Computed values

formula  case  method  remark  C_Q (e²qQ/h) of ¹¹⁵In [MHz]
amorphous-phase InGaZnO4  In atom (bonded to 5 O at 2.05 to 2.32 Å), defect-free, melt-quenched sample 4  LAK on r2SCAN geometries  such values missed their lab check, which had only other elements; a learned potential made the glass  384